Formula, Case, Method, Remark, Ground-state intrinsic atomic orbital (IAO) charge on the indium atom [e]
amorphous HfO2 on amorphous InGa3Zn2O8, In atom (bonded to 5 O at 2.06 to 2.32 Å and 1 N at 2.30 Å; bonded to the added N; 2.0 Å into the amorphous InGa3Zn2O8 from the interface) at an O vacancy with added N (charge +3; spin moment 2 μB; 0.1 Å into the amorphous HfO2 from the interface) in a stack, HSE06, one small model of the interface; includes a wider rearrangement of the stack; atoms move off their sites, 1.16
amorphous HfO2 on an amorphous In2O3 substrate, In atom (bonded to 5 O at 2.13 to 2.23 Å; 4.7 Å from the defect's centre; 6.1 Å into the amorphous In2O3 from the other interface) at N on O's site with added H (charge +6; 4.6 Å into the amorphous In2O3 from the interface) in a stack, HSE06, one small model of the interface; includes a wider rearrangement of the stack; an unsure alignment; atoms move off their sites, 1.27